## Au2PtSc3 (space group P-3m1)
PET-OMAD-S (machine-learned potential) results
transverse wave speed cT in a polycrystalline solid: 1.965 km/s
θD^el: 249.4 K